When a neutral gallium-on-indium antisite defect (Ga_In) (site 3 of 3) in Ga₅In₃S₂Se₆ (space group P3m1, trigonal) (48-atom supercell) is calculated with B1WC, the computed largest eigenvalue gap in the neighborhood of the Fermi level is 1.321 eV and the computed gap between the highest occupied and lowest unoccupied levels is 1.321 eV.
We ran WC on a neutral Se vacancy (site 1 of 2) in Cd5ZnS2Se4 (space group P31m) (36-atom cell) and found that its computed largest eigenvalue gap in the neighborhood of the Fermi level is 1.508 eV and its computed gap between the highest occupied and lowest unoccupied levels is 1.508 eV.
We ran HSE06 on Ag₄Ge₂HgS₇ (space group Cc, monoclinic) and found that its computed largest eigenvalue gap in the neighborhood of the Fermi level is 1.572 eV and its computed gap between the highest occupied and lowest unoccupied levels is 1.572 eV.
When CaCl₆Li₂Pb (space group R3, rhombohedral) is calculated with HSE06, the computed largest eigenvalue gap in the neighborhood of the Fermi level is 5.253 eV and the computed gap between the highest occupied and lowest unoccupied levels is 5.253 eV.
When rhodium incorporated on the indium sublattice (Rh_In) in wolframite-type indium orthovanadate (space group P2/c, monoclinic) (1 out of 4) is calculated with DSH, the computed largest eigenvalue gap in the neighborhood of the Fermi level is 3.035 eV and the computed gap between the highest occupied and lowest unoccupied levels is 3.035 eV.
We ran HSE06 on a neutral gallium vacancy defect (Vac_Ga) (site 1 of 5) in AlGa₇P₈ (space group Pm, monoclinic) (32-atom supercell) and found that its computed largest eigenvalue gap in the neighborhood of the Fermi level is 1.392 eV, its net μ_spin per cell is 3 Bohr magnetons and its highest spin moment of any atom is 0.305 Bohr magnetons.
We ran HSE06 on a neutral Mg-on-Al antisite in Mg2GaAl3O8 (space group R3m) (56-atom cell) and found that its computed largest eigenvalue gap in the neighborhood of the Fermi level is 4.943 eV, its computed gap between the highest occupied and lowest unoccupied levels is 0.458 eV, its net μ_spin per cell is 1 Bohr magnetons and its highest spin moment of any atom is 0.227 Bohr magnetons.
When gold incorporated on the zinc sublattice (Au_Zn) in Ba₂O₃Zn (space group C2/c, monoclinic) (1 out of 4) is calculated with r²SCANh, the computed largest eigenvalue gap in the neighborhood of the Fermi level is 2.441 eV, the computed gap between the highest occupied and lowest unoccupied levels is 1.452 eV, the net μ_spin per cell is 1 Bohr magnetons and the highest spin moment of any atom is 0.357 Bohr magnetons.
We ran HSE12 on CuO₆Y₃ (space group P-1, triclinic) (remark: doubtful) and found that its computed largest eigenvalue gap in the neighborhood of the Fermi level is 2.882 eV.
Experimentally, undoped ZrV2O7 (Pa-3) has an optical gap of 2.05 eV (ceramic, 298 K, UV-vis absorption). We ran PBE0 on arsenic incorporated on the oxygen sublattice (As_O) (next to 1 V) in cubic zirconium pyrovanadate (space group Pa-3, cubic) (1 out of 28) and found that its computed largest eigenvalue gap in the neighborhood of the Fermi level is 2.476 eV, its computed gap between the highest occupied and lowest unoccupied levels is 2.476 eV, its net μ_spin per cell is 1 Bohr magnetons and its highest spin moment of any atom is 0.406 Bohr magnetons.
In the lab, undoped MgSe (zincblende, F-43m) shows a band gap of 4.0 eV. We ran HSE06 on germanium incorporated on the magnesium sublattice (Ge_Mg) in B3 magnesium selenide (1 out of 27) and found that its computed largest eigenvalue gap in the neighborhood of the Fermi level is 2.138 eV and its computed gap between the highest occupied and lowest unoccupied levels is 2.138 eV.
When nickel incorporated on the germanium sublattice (Ni_Ge) in thortveitite-type scandium digermanate (space group C2/m, monoclinic) (1 out of 8) is calculated with r²SCAN (remark: doubtful), the computed largest eigenvalue gap in the neighborhood of the Fermi level is 2.358 eV.
When a neutral sodium-on-lithium antisite defect (Na_Li) in K₂LiNaTe₂ (space group P-4m2, tetragonal) (48-atom supercell) is calculated with HSE06, the computed largest eigenvalue gap in the neighborhood of the Fermi level is 3.035 eV and the computed gap between the highest occupied and lowest unoccupied levels is 3.035 eV.
We ran HSE06 on lithium incorporated on the magnesium sublattice (Li_Mg) in alpha-dimagnesium tricarbide (1 out of 16) and found that its computed largest eigenvalue gap in the neighborhood of the Fermi level is 2.060 eV and its computed gap between the highest occupied and lowest unoccupied levels is 0.000 eV.
When neutral interstitial lithium (Liᵢ) in CdHgMg₂Te₄ (space group Amm2, orthorhombic) (32-atom supercell) is calculated with LAK, the computed largest eigenvalue gap in the neighborhood of the Fermi level is 1.266 eV and the computed gap between the highest occupied and lowest unoccupied levels is 0.000 eV.
We ran Hartree-Fock on sulfur incorporated on the tellurium sublattice (S_Te) (6-fold site) in pilsenite (Bi₄Te₃) (1 out of 12) (remark: doubtful) and found that its computed largest eigenvalue gap in the neighborhood of the Fermi level is 1.898 eV and its computed gap between the highest occupied and lowest unoccupied levels is 1.898 eV.